Computed values

Crystal & Symmetry & Functional & Result & observed \\
\hline
Tl$_{3}$SCl & C2/m, monoclinic & vdW-DF3-opt2 & density 7.43 g cm⁻³; E$_{compound}$ − E$_{competing}$ phases 53 meV/atom & - \\
1T-tantalum disulfide & - & r2SCAN meta-GGA & density 6.64 g cm⁻³; E$_{coh}$ per atom 5.80 eV atom⁻¹; total density of states (TDOS) at E$_{F}$ 0.505 per eV per atom & density = 7.16 g/cm³ (1s, x-ray); TaS2 (phase not stated): cohesive energy = 5.87 eV per atom \\
Ba3Ti3O6(BO3)2 & P31m & r2SCAN, of the electrons alone, at long wavelengths & index of refraction (n) 2.081; n$_{max}$ − n$_{min}$ 0.062 & - \\
CaAuZn & Pnma, orthorhombic & r2SCAN meta-GGA & hyperbolic bandwidth 0.00 eV; metric chroma (C*) 7; CIELAB L* 80; CIELAB a* -2; CIELAB b* -6; lowest plasma energy ħω_p over all polarisations 4.34 eV & - \\